| Compound | Space group | Method | E_form [eV atom⁻¹] |
|---|---|---|---|
| Ag₄Pt₃ | #166 | r2SCAN meta-GGA | -0.07 |
| Cs₂Pt₃Se₄ | #69 | r2SCAN meta-GGA | -0.84 |
| ClNNd₂ | #194 | r2SCAN meta-GGA | -1.80 |
| CuTiV | #129 | r2SCAN meta-GGA | -0.10 |
| Sc6TeO12 | R-3 | r2SCAN meta-GGA | -3.33 |
| BCu₂InSe₄ | #82 | r²SCANh | -0.40 |
| Ir₃La | #166 | r²SCAN+rVV10 | -0.56 |
| Ge₂Te₃ | #12 | r2SCAN meta-GGA | -0.04 |
| Ba₄O₉Ta₂ | #174 | r²SCANh | -3.23 |
| Os₂Si₂Y | #139 | r2SCAN meta-GGA | -0.79 |
| ZnNi9O10 | P-1 | r²SCAN+U | -1.27 |
| Sr4CaO5 | I4/m | r2SCAN meta-GGA | -3.00 |